Simulation summary

DFT-LDA predicts that orthorhombic MoAu2 (Cmcm, No. 63) has an electronic DOS in a window of about ±0.2 eV centered on the Fermi energy of 0.876 states/eV per atom.